Calculated properties

1. LiMg6Rh2 [P42/mnm]: r²SCAN volume 17 Å³ per atom